crystal & symmetry & case & method & remark & hole effective mass mh* harmonically averaged over directions [m_e] \\
\hline
monoclinic Al5 As1 Ga1 P1 Sb4 & #6 & - & DFT (PBE) & - & 0.159 \\
monoclinic Hf1 O8 Ti2 Zr1 & #6 & under uniaxial strain of -1.5% in the [010] direction & DFT (PBEsol) & doubtful & 1.129 \\